* Ni5Pt3 (Cmmm, no. 65): r²SCAN 3d orbital population per Ni atom (occupied states) 8.7, Ni 3d-band center vs. E_F (occupied states) -2.14 eV, 5d orbital population per Pt atom (occupied states) 9.0, Pt 5d-band center vs. E_F (occupied states) -3.84 eV
* La2Ir2Al (Cmce, no. 64): r²SCAN computed energy gap including spin-orbit interaction 0.00 eV
* Cu9GaAl2 (P4/mmm, no. 123): r²SCAN formation energy -0.16 eV atom⁻¹
* Mn5AuCl12 (C2/m, no. 12): r2SCAN+U+rVV10 5d orbital population per Au atom (occupied states) 9.4, barycentre of the filled part of the Au 5d band referenced to the valence band edge E_v -2.95 eV, 3d orbital population per Mn atom (occupied states) 5.2, barycentre of the filled part of the Mn 3d band referenced to the valence band edge E_v -3.08 eV, 3p orbital population per Cl atom (occupied states) 5.6, barycentre of the filled part of the Cl 3p band referenced to the valence band edge E_v -2.88 eV